First-principles data

crystal & symmetry & case & theory & remark & result \\
\hline
Ba$_2$GaAl$_4$Si$_3$ & P$\bar{4}$m2 & neutral Ga on the Si site (4-fold site), pure-element reservoirs, 40-atom supercell & DFT (LDA) & doubtful: it includes the strain energy of another functional's geometry & energy of formation -0.36 eV \\
La$_3$Ag$_2$Zn & P4/mmm & - & r²SCAN+SOC & doubtful: it includes the strain energy of another functional's geometry & ΔH$_f$ -0.30 eV per atom \\